Calculated properties

- HZO (space group Pc), Ta_Hf–Sc_Hf center, polar orthorhombic phase, Hf and Zr in alternate (001) planes, charge -1, spin 1/2, about C1 symmetry, nucleus: Ta with 7 O at 2.04 to 2.28 Å, part of the defect and with the most spin: PBEsol on HSE06 geometries (remark: transition-metal guests' couplings missed their lab check; much of the isotropic part may be the PAW potential's error; the PAW potential made test molecules' isotropic parts too large; the orbital term is left out, and may be large; the isotropic part lacks core polarization) isotropic hyperfine coupling constant of ¹⁸¹Ta -244 MHz
- monoclinic hafnia, Ta_Hf–Mg_Hf center, charge -2, spin 1/2, about C1 symmetry, nucleus: Ta with 7 O at 1.98 to 2.25 Å, part of the defect and with the most spin: DD-PBE0 on HSE06 geometries (remark: transition-metal guests' couplings missed their lab check; much of the isotropic part may be the PAW potential's error; the PAW potential made test molecules' isotropic parts too large; the orbital term is left out, and may be large; the isotropic part lacks core polarization) isotropic hyperfine coupling constant of ¹⁸¹Ta -525 MHz
- monoclinic zirconium dioxide, Ta_Zr–Al_Zr center, charge -1, spin 1/2, about C1 symmetry, nucleus: Ta with 7 O at 2.02 to 2.23 Å, part of the defect and with the most spin: HSE06 (remark: transition-metal guests' couplings missed their lab check; much of the isotropic part may be the PAW potential's error; the PAW potential made test molecules' isotropic parts too large; the orbital term is left out, and may be large; the isotropic part lacks core polarization; in a test radical the isotropic part was over 25% off the all-electron value) isotropic hyperfine coupling constant of ¹⁸¹Ta -400 MHz